DFT results

Within SCAN+rVV10, monoclinic AgRbSeTe2 (C2/c, No. 15) is found to have a DOS near EF (about ±0.2 eV) of 0.170 states/eV per atom.

hexagonal Al2Ni3Ca (P6/mmm, No. 191) (P = 4 GPa) was studied in LAK (remark: doubtful), where its DOS near EF (about ±0.2 eV) equals 0.379 states/eV per atom.

Within WC, infinite-layer CuSrO2 (P4/mmm, No. 123) (uniaxial strain ∥ [100]: +1.5%) is found to have a DOS near EF (about ±0.2 eV) of 0.180 states/eV per atom and an average band velocity magnitude at EF of 6.752 10⁵ m/s.

trigonal Cu2CaBaP2 (P-3m1, No. 164) was studied in WC, where its DOS near EF (about ±0.2 eV) equals 0.196 states/eV per atom.

Within r2SCAN+SOC, Ta2V2CN (P-3m1) is found to have a DOS near EF (about ±0.2 eV) of 0.447 states/eV per atom.

hexagonal Zr2NS (P63/mmc, No. 194) was studied in DFT (PBEsol), where its DOS near EF (about ±0.2 eV) equals 0.390 states/eV per atom, its GH equals 109.5 GPa, its modulus of elasticity (Hill average) equals 275.1 GPa, its second-order elastic constant C11 equals 301.4 GPa, its second-order elastic constant C12 equals 109.2 GPa and its second-order elastic constant C13 equals 138.1 GPa.

Within r2SCAN meta-GGA, hexagonal Zn5Si (P-62m, No. 189) is found to have a DOS near EF (about ±0.2 eV) of 0.287 states/eV per atom, a direction-averaged Drude plasma frequency of 8.287 eV, an intraband plasma frequency ωp (E ∥ ab) of 7.652 eV, a ħω_p,c of 9.430 eV, a direction-averaged ρλ of 8.688 10⁻¹⁶ Ω m² and a ρ0λ within the basal plane of 9.888 10⁻¹⁶ Ω m².

hexagonal SnAuW4C2 (P-6m2, No. 187) was studied in r2SCAN+SOC, where its DOS near EF (about ±0.2 eV) equals 0.664 states/eV per atom.

full-Heusler Pd2LiSi was studied in HISS, where its DOS near EF (about ±0.2 eV) equals 0.312 states/eV per atom and its average band velocity magnitude at EF equals 10.20 10⁵ m/s.

Within r2SCAN+SOC, monoclinic Al2In2N3As (Pm, No. 6) (ε_biax = -3% in the (001) plane, all other strains zero) is found to have a DOS near EF (about ±0.2 eV) of 0.106 states/eV per atom, an energy difference ΔE with respect to the unstrained lattice of 27.24 meV per atom and an avg. in-plane stress (+ = tension) of -10.12 GPa.

Within HSE06 hybrid DFT, tetragonal CdGaZn2Li (I-4m2, No. 119) (remark: doubtful: it relaxed to a cell whose proportions differ from the given one's by over 8%) is found to have a DOS near EF (about ±0.2 eV) of 0.416 states/eV per atom, a second-order elastic constant C11 of -6.03 GPa, a second-order elastic constant C12 of 74.40 GPa, a second-order elastic constant C13 of 49.28 GPa, a second-order elastic constant C33 of 61.52 GPa and a second-order elastic constant C44 of 6.76 GPa.

Sc3Rh2Pt (P4/mmm) was studied in SCAN (remark: doubtful), where its DOS near EF (about ±0.2 eV) equals 0.409 states/eV per atom.